wurtzite GaN [P63mc] by DFT (PBEsol) => calculated band gap 1.65 eV; vs observed: band gap = 3.4 eV (2H)
tetragonal AlGaNi6 [P4/mmm], 3 GPa by DFT (PBEsol) => volume 10.8 Å³/atom
rhombohedral Nb2LiKO6 [R32] by DFT (PBEsol) (remark: without LO-TO splitting) => top optical phonon 891 cm-1
PbZn5S3Se3 [Cm], on the lattice of PbCd5S3Se3 by r2SCAN meta-GGA => calculated smallest direct gap 1.927 eV
hexagonal InTe [P63/mmc], under biaxial strain of -3.6% in the (0001) plane by PBE+D3(BJ) (remark: without LO-TO splitting) => top optical phonon 213 cm-1
tetragonal CdFeNa2As2 [P-4m2], ferromagnetic (110) planes stacked antiferromagnetically by DFT (PBE) => largest spin moment on one atom 2.910 μB
LiAgF2 [R-3m], -1% uniaxial strain along [1-100] by RPBE => energy relative to the unstrained cell 0.067 meV/atom, uniaxial stress, positive in tension -0.553 GPa
Pb3AsPO8 [R3m], at 2 GPa by vdW-DF-C09 => mean electron mass 0.57 m_e
monoclinic NiPtGeSi [Pm], under biaxial strain of +2% in the (100) plane by DFT (PBEsol) => longest distance from Ge to its first shell of neighbours 2.902 Å, strain normal to the (100) plane -1.763 %
Li2AuGa [F-43m], at 5 GPa by r²SCAN+SOC (remark: without LO-TO splitting) => top optical phonon 430 cm-1
rhombohedral GaInAl2O6 [R3] by SevenNet-0+D3(BJ) (machine-learned potential) => energy of formation -2.43 eV/atom
tetragonal Zr2LaKO6 [P4/mmm] by SevenNet-0+D3(BJ) (machine-learned potential) => bulk modulus 164 GPa
cubic Ge [Pm-3m], 10 GPa by DFT (PBE) => lattice constant a 2.609 Å, density 6.795 g/cm³, mean distance to the nearest neighbour 2.609 Å, mean distance from the Ge site to its 6 nearest neighbours 2.609 Å; vs observed: Ge (diamond cubic, Fd-3m) at ambient pressure: density = 5.323 g/cm³ (293 K)
hexagonal ZrWN2 [P63/mmc] by DFT (PBE) => volume 11.3 Å³/atom
tetragonal Co6NbMo [P4/mmm] by SevenNet-l3i5 (machine-learned potential) => energy of formation -0.10 eV/atom
PbCdSSe [R3m], -2% uniaxial strain along [0001] by DFT (PBEsol) => energy relative to the unstrained cell 1.649 meV/atom, uniaxial stress, positive in tension -1.097 GPa
monoclinic NaK4Cl5 [C2/m] by DFT (PBE) => lattice constant a 14.61 Å, lattice constant b 4.391 Å, lattice constant c 10.80 Å, density 1.964 g/cm³, mean distance to the nearest neighbour 3.050 Å, β of the conventional cell 119.5 °
hexagonal YGdTe2 [P-6m2] by SevenNet-l3i5 (machine-learned potential) => volume 30.2 Å³/atom
monoclinic BiSbSe3 [Cc] by DFT (PBEsol) => energy of formation -0.23 eV/atom
cubic CaB6 [Pm-3m] by PET-MAD-S 1.6 (machine-learned potential) => lowest optical phonon at the zone centre (negative if imaginary) 172.0 cm⁻¹
orthorhombic AsNbO4 [Cmcm] by WC (remark: doubtful) => mean electron mass 0.54 m_e
ScAlO3 [P4/mbm] by DFT (PBE) => mean electron mass 0.82 m_e
Zr4CAs4 [I4/mmm], -2.4% biaxial strain in the (001) plane by DFT (PBEsol) => lattice constant a 4.528 Å, lattice constant c 22.28 Å, density 4.920 g/cm³, mean distance to the nearest neighbour 2.492 Å, shortest distance from As to its first shell of neighbours 2.605 Å, longest distance from As to its first shell of neighbours 2.813 Å
orthorhombic ZnHgSeTe [Pmm2] by DFT (PBEsol) (remark: without LO-TO splitting) => top optical phonon 185 cm-1